Calculated properties

Compound & Space group & Case & Theory & Density of states within about 0.2 eV of the Fermi level [states/eV per atom] & Spin polarisation near the Fermi level [%] & Largest spin moment on one atom [μB] \\
\hline
CoPt5Ni4 & P4/mmm, #123 & (110) face, 3.8 Å thick layer & AM05 & 1.730 & -52.49 & 2.022 \\